At the r²SCAN+rVV10 level, the reaction Ta-N + H2 → Ta-H + H-N of one molecule with one Ta-N bond in amorphous Ta3N5 (at one 2.01 Å bond picked as typical, with the attacked Ta bonded to 6 N, and the leaving N to 4 Ta at angles of 87°, 94° and 152° to the bond) (remark: a learned potential made the glass; the attacked bond doesn't fully break) shows a computed gap of the cell at Γ (at the transition state) of 1.49 eV and a computed gap of the cell at Γ (in the product) of 1.51 eV.
At the PBE0-D3(BJ) on r²SCAN+rVV10 geometries level, the reaction Zn-O + H2 → Zn-H + H-O of one molecule with one Zn-O bond in Zn2SiO4 in non-crystalline form (at one 1.87 Å bond picked as typical, with the attacked Zn bonded to 4 O, and the leaving O to 1 Si and 2 Zn at angles of 111° and 127° to the bond) (remark: a learned potential made the glass; reducing the cations instead may be far more favourable) shows a computed gap of the cell at Γ (at the transition state) of 4.60 eV and a computed gap of the cell at Γ (in the product) of 4.53 eV.
At the PBE0-D3(BJ) on r²SCAN+rVV10 geometries level, the reaction Si-N + HCl → Si-Cl + H-N of one molecule with one Si-N bond in Si4O5N2 in non-crystalline form (at one 1.62 Å bond picked for a low transition state, with the attacked Si bonded to 4 N, and the leaving N to 2 Si at an angle of 142° to the bond) (remark: a learned potential made the glass) shows a computed gap of the cell at Γ (before the molecule comes) of 5.80 eV and a computed gap of the cell at Γ (with the molecule beside it, before it reacts) of 5.81 eV.
At the PBE0-D3(BJ) on r²SCAN+rVV10 geometries level, the reaction Al-O + HCl → Al-Cl + H-O of one molecule with one Al-O bond in amorphous Al2SiO5 (at one 1.75 Å bond picked as typical, with the attacked Al bonded to 4 O, and the leaving O to 1 Si and 2 Al at angles of 116° and 150° to the bond) (remark: a learned potential made the glass; the attacked bond doesn't fully break) shows a computed gap of the cell at Γ (in the product) of 5.98 eV.
At the PBE0-D3(BJ) on r²SCAN+rVV10 geometries level, the reaction Si-C + HCl → Si-Cl + H-C of one molecule with one Si-C bond in non-crystalline SiOCN with 11 atom % H (represented by Si40O40N18C10H14) (at one 1.88 Å bond picked as typical, with the attacked Si bonded to 2 O, 1 N and 1 C, and the leaving C to 4 Si at angles of 105°, 111° and 122° to the bond) (remark: the glass is a bond-switching model) shows a computed gap of the cell at Γ (before the molecule comes) of 6.67 eV, a computed gap of the cell at Γ (with the molecule beside it, before it reacts) of 6.73 eV and a computed gap of the cell at Γ (in the product) of 6.55 eV.
At the PBE0-D3(BJ) on r²SCAN+rVV10 geometries level, the reaction In-O + NH3 → In-NH2 + H-O of one molecule with one In-O bond in amorphous InGaZnO4 (at one 2.19 Å bond picked as typical, with the attacked In bonded to 6 O, and the leaving O to 4 In at angles of 108°, 112° and 139° to the bond) (remark: a learned potential made the glass) shows a computed gap of the cell at Γ (before the molecule comes) of 3.42 eV and a computed gap of the cell at Γ (with the molecule beside it, before it reacts) of 3.33 eV.
At the PBE0-D3(BJ) on r²SCAN+rVV10 geometries level, the reaction Se-Se + CH3OH → Se-OCH3 + H-Se of one molecule with one Se-Se bond in GeSe2 in non-crystalline form (at one 2.38 Å bond picked for a low transition state, with the attacked Se bonded to 1 Ge and 1 Se, and the leaving Se to 1 Ge and 1 Se at an angle of 96° to the bond) (remark: a learned potential made the glass) shows a computed gap of the cell at Γ (before the molecule comes) of 2.58 eV, a computed gap of the cell at Γ (with the molecule beside it, before it reacts) of 2.58 eV and a computed gap of the cell at Γ (in the product) of 2.54 eV.
At the PBE0-D3(BJ) on r²SCAN+rVV10 geometries level, the reaction Si-O + HBr → Si-Br + H-O of one molecule with one Si-O bond in MgSiO3 in non-crystalline form (at one 1.64 Å bond picked for a low transition state, with the attacked Si bonded to 4 O, and the leaving O to 2 Si and 1 Mg at angles of 124° and 130° to the bond) (remark: a learned potential made the glass) shows a computed gap of the cell at Γ (before the molecule comes) of 6.43 eV, a computed gap of the cell at Γ (with the molecule beside it, before it reacts) of 6.25 eV, a computed gap of the cell at Γ (at the transition state) of 5.93 eV and a computed gap of the cell at Γ (in the product) of 6.30 eV.
At the PBE0-D3(BJ) on r²SCAN+rVV10 geometries level, the reaction Nb-O + CH3OH → Nb-OCH3 + H-O of one molecule with one Nb-O bond in Nb2O5 in non-crystalline form (at one 2.05 Å bond picked for a low transition state, with the attacked Nb bonded to 6 O, and the leaving O to 2 Nb at an angle of 135° to the bond) (remark: a learned potential made the glass) shows a computed gap of the cell at Γ (before the molecule comes) of 4.87 eV and a computed gap of the cell at Γ (with the molecule beside it, before it reacts) of 4.87 eV.
At the PBE0-D3(BJ) on r²SCAN+rVV10 geometries level, the reaction In-O + H2S → In-SH + H-O of one molecule with one In-O bond in In2O3 in non-crystalline form (at one 2.12 Å bond picked for a low transition state, with the attacked In bonded to 6 O, and the leaving O to 3 In at angles of 93° and 102° to the bond) (remark: a learned potential made the glass; the molecule falls apart with no barrier) shows a computed gap of the cell at Γ (in the product) of 2.55 eV.
At the r²SCAN+rVV10 level, the reaction Si-O + NH3 → Si-NH2 + H-O of one molecule with one Si-O bond in ZrSiO4 in non-crystalline form (at one 1.68 Å bond picked as typical, with the attacked Si bonded to 4 O, and the leaving O to 2 Si and 1 Zr at angles of 87° and 123° to the bond) (remark: a learned potential made the glass) shows a computed gap of the cell at Γ (before the molecule comes) of 4.21 eV, a computed gap of the cell at Γ (with the molecule beside it, before it reacts) of 4.20 eV and a computed gap of the cell at Γ (in the product) of 4.31 eV.
According to PBE0-D3(BJ) on r²SCAN+rVV10 geometries, the reaction Ti-O + HBr → Ti-Br + H-O of one molecule with one Ti-O bond in TiO2 in non-crystalline form (at one 1.77 Å bond picked as typical, with the attacked Ti bonded to 6 O, and the leaving O to 2 Ti at an angle of 155° to the bond) (remark: a learned potential made the glass) has a computed gap of the cell at Γ (before the molecule comes) of 4.97 eV.
At the PBE0-D3(BJ) on r²SCAN+rVV10 geometries level, the reaction Na-O + HF → Na-F + H-O of one molecule with one Na-O bond in amorphous Na2Si2O5 (at one 2.23 Å bond picked as typical, with the attacked Na bonded to 5 O, and the leaving O to 1 Si and 3 Na at angles of 97°, 97° and 134° to the bond) (remark: a learned potential made the glass; the molecule falls apart with no barrier; the attacked bond doesn't fully break) shows a computed gap of the cell at Γ (in the product) of 6.19 eV.
At the PBE0-D3(BJ) on r²SCAN+rVV10 geometries level, the reaction Ga-O + HF → Ga-F + H-O of one molecule with one Ga-O bond in Ga2O3 in non-crystalline form (at one 1.84 Å bond picked for a low transition state, with the attacked Ga bonded to 4 O, and the leaving O to 3 Ga at angles of 94° and 118° to the bond) (remark: a learned potential made the glass) shows a computed gap of the cell at Γ (before the molecule comes) of 4.58 eV and a computed gap of the cell at Γ (with the molecule beside it, before it reacts) of 4.60 eV.
According to PBE0-D3(BJ) on r²SCAN+rVV10 geometries, the reaction Hf-O + HBr → Hf-Br + H-O of one molecule with one Hf-O bond in amorphous Hf2Si2O5N2 (at one 2.24 Å bond picked for a low product, with the attacked Hf bonded to 6 O, and the leaving O to 1 Si and 2 Hf at angles of 98° and 142° to the bond) (remark: a learned potential made the glass) has a computed gap of the cell at Γ (before the molecule comes) of 4.85 eV.
At the PBE0-D3(BJ) on r²SCAN+rVV10 geometries level, the reaction W-O + HBr → W-Br + H-O of one molecule with one W-O bond in amorphous WO3 (at one 1.69 Å bond picked as typical, with the attacked W bonded to 5 O, and the leaving O to 1 W) (remark: a learned potential made the glass; its cells are open ones, with large voids; the attacked bond doesn't fully break) shows a computed gap of the cell at Γ (at the transition state) of 2.11 eV and a computed gap of the cell at Γ (in the product) of 3.28 eV.
According to PBE0-D3(BJ) on r²SCAN+rVV10 geometries, the reaction As-As + H2 → As-H + H-As of one molecule with one As-As bond in amorphous As2Se3 (at one 2.54 Å bond picked as typical, with the attacked As bonded to 2 Se and 1 As, and the leaving As to 2 Se and 1 As at angles of 86° and 96° to the bond) (remark: a learned potential made the glass) has a computed gap of the cell at Γ (before the molecule comes) of 2.58 eV, a computed gap of the cell at Γ (with the molecule beside it, before it reacts) of 2.56 eV, a computed gap of the cell at Γ (at the transition state) of 2.40 eV and a computed gap of the cell at Γ (in the product) of 2.62 eV.
According to PBE0-D3(BJ) on r²SCAN+rVV10 geometries, the reaction Sn-O + H2O → Sn-OH + H-O of one molecule with one Sn-O bond in amorphous ZnSnO3 (at one 2.03 Å bond picked as typical, with the attacked Sn bonded to 6 O, and the leaving O to 1 Zn and 2 Sn at angles of 106° and 128° to the bond) (remark: a learned potential made the glass; the molecule falls apart with no barrier; the attacked bond doesn't fully break) has a computed gap of the cell at Γ (in the product) of 3.06 eV.
According to r²SCAN+rVV10, the reaction Si-O + HF → Si-F + H-O of one molecule with one Si-O bond in amorphous Y2Si2O7 (at one 1.67 Å bond picked as typical, with the attacked Si bonded to 4 O, and the leaving O to 2 Si at an angle of 123° to the bond) (remark: a learned potential made the glass; the highest of 2 saddles; the H passes by way of another atom; a higher saddle may lie on the way) has a computed gap of the cell at Γ (at the transition state) of 4.76 eV.
According to r²SCAN+rVV10, the reaction Si-O + H2 → Si-H + H-O of one molecule with one Si-O bond in a-SiO_x with x = 1.5 (simulation cell: Si44O66) (at one 1.66 Å bond picked for a low transition state, with the attacked Si bonded to 2 O and 2 Si, and the leaving O to 2 Si at an angle of 147° to the bond) (remark: the glass is a bond-switching model) has a computed gap of the cell at Γ (before the molecule comes) of 3.02 eV, a computed gap of the cell at Γ (with the molecule beside it, before it reacts) of 3.02 eV, a computed gap of the cell at Γ (at the transition state) of 3.03 eV and a computed gap of the cell at Γ (in the product) of 3.05 eV.
At the PBE0-D3(BJ) on r²SCAN+rVV10 geometries level, the reaction Si-OH + HBr → Si-Br + H2O of one molecule with one Si-OH bond in SiO2 glass with six Si atoms per OH group (represented by Si36O75H6) (at one 1.61 Å bond picked as typical, with the attacked Si bonded to 4 O, and the leaving O to 1 H and 1 Si at an angle of 121° to the bond) (remark: the glass is a bond-switching model) shows a computed gap of the cell at Γ (before the molecule comes) of 8.32 eV, a computed gap of the cell at Γ (with the molecule beside it, before it reacts) of 7.41 eV and a computed gap of the cell at Γ (in the product) of 7.27 eV.
According to PBE0-D3(BJ) on r²SCAN+rVV10 geometries, the reaction Sn-O + HBr → Sn-Br + H-O of one molecule with one Sn-O bond in SnO2 in non-crystalline form (at one 2.06 Å bond picked as typical, with the attacked Sn bonded to 5 O, and the leaving O to 3 Sn at angles of 119° and 131° to the bond) (remark: a learned potential made the glass; the molecule falls apart with no barrier) has a computed gap of the cell at Γ (in the product) of 2.51 eV.
According to PBE0-D3(BJ) on r²SCAN+rVV10 geometries, the reaction Si-O + HCl → Si-Cl + H-O of one molecule with one Si-O bond in SiO2 (amorphous, densified) (at one 1.62 Å bond picked as typical, with the attacked Si bonded to 4 O, and the leaving O to 2 Si at an angle of 139° to the bond) (remark: the glass is a bond-switching model; the attacked bond doesn't fully break) has a computed gap of the cell at Γ (at the transition state) of 6.79 eV and a computed gap of the cell at Γ (in the product) of 6.77 eV.
At the PBE0-D3(BJ) on r²SCAN+rVV10 geometries level, the reaction P-O + HBr → P-Br + H-O of one molecule with one P-O bond in phosphosilicate glass with one P to eight Si (modelled as Si32P4O74) (at one 1.6 Å bond picked for a low transition state, with the attacked P bonded to 4 O, and the leaving O to 2 P at an angle of 133° to the bond) (remark: the glass is a bond-switching model) shows a computed gap of the cell at Γ (before the molecule comes) of 7.79 eV, a computed gap of the cell at Γ (with the molecule beside it, before it reacts) of 6.32 eV and a computed gap of the cell at Γ (in the product) of 7.18 eV.